DFT results

HSE06 gives YScIn2N4 (space group C2/m) a calculated smallest direct gap of 3.067 eV. HSE06@PBE gives a thin film exposing the (001) face of PbS (thickness ≈ 12 Å) a calculated smallest direct gap of 1.709 eV.